pyrite-type zinc dioxide, (100) slab by r2SCAN => ionization potential (IP) 5.38 eV
Pb2MoTe2F26 (P-1) by r2SCAN+rVV10 => enthalpy of formation -2.26 eV per atom
Mg₂₀Sb₁₃ (P1̄, No. 2) by r2SCAN+rVV10 => compression modulus 31 GPa
HfTa₂C (R3̄m, No. 166), (101̄7) slab by r2SCAN => surface energy per unit area 2.48 J/m²
HfAl8C7 (R3m) by r2SCAN => net magnetic moment μ 0.00 μB/atom
GdAg₁₆In₁₅Se₁₆S₁₆ (P2, No. 3) by r2SCAN+rVV10 => enthalpy of formation -0.57 eV per atom
Ru2VGe (Fm-3m) by PBEsol => compression modulus 263 GPa
ScRhO3 (R3c) by HSE06 => net magnetic moment μ 0.00 μB/atom
Li₂₄BeZn₇P₄ (P3m1, No. 156), (0001) slab by r2SCAN => surface energy per unit area 0.59 J/m²
V2SiSe2 (P-3m1), no spin by r2SCAN => mean atomic volume 18.5 Å3/atom
Sr2Pb4(OH)2S5 (R-3m) by r2SCAN+rVV10 => calculated offset of the lowest direct gap above the band gap E_g in a free-standing single layer 0.00 eV, isolated-layer ionization energy IE (work function if metallic) 1.78 eV, ΔE_vac across an isolated layer 0.00 eV, calculated band gap increase from bulk to freestanding monolayer -0.14 eV, net magnetic moment per unit area of a freestanding monolayer 0 μB per nm²
TiFe₃Co₈Si₄ (Pm3̄m, No. 221) by r2SCAN => highest magnetic moment on any atom 3.11 μB, magnetic polarization J 1.30 T, magnitude of the spin polarization at the Fermi level 98 %, energy gain of the FM state over the most stable alternative spin configuration 127 meV per magnetic atom